compound & space group & system & functional & remark & result \\
\hline
In atom at the coincidence-site interface of the (0001) face of Ru with the Al-terminated (0001) face of α-Al$_2$O$_3$ & - & lowest-energy site, one solute atom per 0.76 nm², 3:1 surface unit cell match, twist angle 30°, Al$_2$O$_3$ strain -1.6% and -1.6% & DFT (r2SCAN) & an idealized interface, with no sites tried inside the Al2O3; a lower structure may exist; a lower, rearranged form isn't counted & closest In-Ru separation at the solute atom 2.70 Å; Q$_{Bader}$(In solute) 0.66 e; In solute Voronoi volume 14.6 Å3 \\
amorphous Ga$_2$O$_3$ & - & O atom (bonded to 3 Ga at 1.85 to 2.00 Å) (the lower in coupling of 2 such), pristine, quenched model 5 & HSE06 on r2SCAN geometries & such values missed their lab check; a learned potential made the glass & oxygen-17 quadrupolar coupling C_Q 5.28 MHz \\
ZrHfO$_4$ & P2$_1$ & Br substitutional on O, ordered alloy, substitution at a 2a site surrounded by 2 zirconium, 1 hafnium and 1 oxygen atoms on average 2.21 Å away, atoms exchanged with the pure elemental phases & r2SCAN with HSE06 band edges & not converged with the cell's size; not checked against measurements & defect formation energy E^f for a mid-gap Fermi level 5.96 eV; favored charge state for the Fermi level at the gap center 1 e \\
amorphous InZnO_x (In/Zn = 1/3) & - & O atom (bonded to 1 In and 3 Zn; 3.22 Å from the defect) at an O vacancy holding one H (charge -1; as H on metal; the missing O was bonded to 1 In and 3 Zn; nearest metals In at 1.7 Å, Zn at 1.9 Å, Zn at 2.0 Å, Zn at 2.2 Å and Zn at 3.1 Å) & LAK on r2SCAN geometries & such values missed their lab check; a learned potential made the glass; it may ionize in a larger cell; metals trap two of the electrons, and in HSE06 such forms are almost never as stable as charge +1 & oxygen-17 quadrupolar coupling C_Q 2.82 MHz \\
α-Al$_2$O$_3$ & R$\bar{3}$c & Y substitutional on Al paired with an Y substitutional on Al, charge +2, spin 1, about C1 symmetry, nucleus: O with 4 Al at 1.88 to 2.02 Å, 2.46 Å from the atom with the most spin & r2SCAN on HSE06 geometries & - & ¹⁷O quadrupole coupling constant -0.95 MHz; atomic spin population (Voronoi partitioning) 0.128 electrons \\
MoP & P$\bar{6}$m2 & bound C–vacancy pair, with the vacancy on the P site,, C coordination: 6 Mo, incl. E$_f$(V_P) vs. elemental P, C source: CH$_4$, H$_2$ released & r2SCAN+rVV10 on rescaled r2SCAN geometries & not checked against measurements & heat of solution without zero-point correction 3.58 eV; E$_{sol}$ incl. r2SCAN ZPE 2.98 eV \\
reaction cyclo[C(CH3)(Si)CHCHCHCH]* → (MeCp)* + Si* on Si-terminated ZrSi2(021) (axes c < a < b) & - & - & harmonic transition-state theory on r2SCAN+rVV10//rev-vdW-DF2 & the same calculation in rev-vdW-DF2 missed its lab check on barriers & log₁₀ of the forward rate constant k$_f$ (s⁻¹) at 200 °C 9.3; log₁₀ of the forward rate constant k$_f$ (s⁻¹) at 300 °C 9.8; log₁₀ of the forward rate constant k$_f$ (s⁻¹) at 400 °C 10.2; log₁₀(k_−1/s⁻¹), reverse step, per site with θ = 1 for each reacting adsorbate, T = 300 °C 6.9 \\
β-Si$_3$N$_4$(0001) surface terminated with 6.0 NH$_2$ and 6.0 NH per nm² & - & band of the symmetric Si-N stretch of N bonded to Hf and two Si (one mode per cell) at the reacting site after the step N-HfCl(NH2)2* + NH3 → N-Hf(NH2)3* + HCl (earlier: HfCl4 binds at N-H and loses Cl as HCl, then NH3 replaces the grafted group's Cl with NH2, releasing HCl (twice)), 1.5 nm² supercell & r2SCAN+rVV10 & the product may have lower forms; less sure, as it couples to atoms that were held & relative contribution of the named vibration to the band 28 % \\
amorphous InGaZnO_x (In/Ga/Zn molar ratio 1/4/1) & - & O atom (bonded to 2 Ga and 1 Zn; 3.87 Å from the defect) at an O vacancy holding two H (charge +2; as one H on metal and a hydroxyl; the missing O was bonded to 1 In, 1 Ga and 1 Zn; nearest metals Ga at 2.1 Å, Zn at 2.2 Å, In at 2.7 Å, Ga at 2.8 Å and Zn at 3.1 Å) & DFT (r2SCAN) & such values missed their lab check; a learned potential made the glass & oxygen-17 quadrupolar coupling C_Q 6.19 MHz; asymmetry parameter η of the electric field gradient tensor 0.24 \\
clean (110)-oriented InP surface & - & C atom (bonded to H, 2 C and Hf; one of 5 alike) of intact adsorbed HfCp(NMe2)3, at a coverage of 0.68/nm² & r2SCAN ΔSCF on r2SCAN+rVV10 geometries & its lab check passed, but had no case like this & C 1s binding energy (referenced to the vacuum level of the adsorbate-free surface, calibrated to one measured line) 290.11 eV \\
HfO$_2$ (polar orthorhombic, No. 29) doped with Y and P on 3.12% and 3.12% of the cation sites respectively & - & σ = 0, one Hf$_{30}$YPO$_{64}$ SQS supercell, coherent polarization reversal with polar/spacer layer exchange & r2SCAN+rVV10 & this method missed its lab check; another path to the same state is lower; real films switch at far lower fields & intrinsic coercive field from the maximum slope of the switching path, forward 18.3 MV/cm; intrinsic coercive field from the maximum slope of the switching path, backward 16.9 MV/cm \\
gas-phase ligand exchange between Al(C$_2$H$_5$)$_3$ and SiCl(CH$_3$)$_3$ to form Al(C$_2$H$_5$)$_2$Cl and Si(CH$_2$CH$_3$)(CH$_3$)$_3$ & - & - & ωB97M-V//ωB97X-D3(BJ) & not checked against measurements & enthalpy change from reactants to products at 298 K -67.2 kJ mol⁻¹; ΔG$_{rxn}$ (100 °C, 1 bar) -69.5 kJ mol⁻¹; ΔG$_{rxn}$ (200 °C, 1 bar) -70.2 kJ mol⁻¹; ΔG$_{rxn}$ (300 °C, 1 bar) -70.9 kJ mol⁻¹; ΔG$_{rxn}$ (400 °C, 1 bar) -71.6 kJ mol⁻¹ \\